First-principles data

According to r²SCAN, Ga on Hf's site next to Ga on Hf's site in HfZrO4 (Pc) (polar orthorhombic phase, Hf and Zr in alternate (001) planes, charge -2, atom: Ga with 6 O at 1.94 to 2.28 Å, part of the defect) has a ground-state q_Bader(Ga) of 1.97 e.
At the r2SCAN on r2SCAN+rVV10 geometries level, a surface Ga atom (bonded to 3 O, and to N of the adsorbate; 1.3 Å below the adsorbate-free surface's top heavy atom) beside the adsorbed product of the step O-Sn(NMe2)3* + H2O → O-Sn(NMe2)2(OH)* + HNMe2 (earlier: Sn(NMe2)4 binds at O-H and loses NMe2 as HNMe2) on amorphous InGaZnO4 surface at a coverage of 6.9 OH per nm² (surface coverage 0.86 nm⁻²) (remark: one small patch, and a learned potential made the glass; the surface is metastable, as it has a lower form; the product may have lower forms) shows a Bader atomic charge q(Ga) in the electronic ground state of 1.84 e and a Bader charge of Ga with the core hole (hole charge included) of 2.21 e.
According to r²SCAN, a substitutional gallium impurity at the germanium site next to a substitutional arsenic impurity at the germanium site in argutite (GeO2) (charge 0, atom: Ga with 6 O at 1.92 to 1.97 Å, part of the defect) has a ground-state q_Bader(Ga) of 2.04 e.
At the r²SCAN level, In on Ga's site next to a vacancy of N in wurtzite GaN (P63mc) (charge +3) shows a mean Bader charge on 2 Ga atoms at 4.0 Å from the defect centre of 1.61 e and a mean Bader charge on 2 N atoms at 4.1 Å from the defect centre of -1.58 e.
At the r²SCAN level, Ga migration by the interstitial mechanism in Ti3SiC2 (P63/mmc) shows a QTAIM charge of Ga in the ground-state configuration of -0.77 e, a Ga magnetic moment in the lowest-energy configuration of 0 μB, a defect relaxation volume in the ground state of 12.0 Å^3, a nearest gallium-titanium separation in the lowest-energy state of 2.71 angstrom and a nearest gallium-silicon separation in the lowest-energy state of 2.94 angstrom.
According to r²SCAN, Ga_Zr at the (111) CTB with a cation twin plane in NZr (Fm-3m, no. 225) has a Bader charge of Ga at the site nearest the fault plane of 0.57 e, a nearest-neighbor distance of Ga on the site nearest the fault plane of 2.457 angstrom, a Q_Bader(Ga), far from the fault of 1.58 e, a nearest-neighbor distance of Ga far from the fault of 2.201 angstrom and a relaxation volume far from the fault of -3.2 Å^3.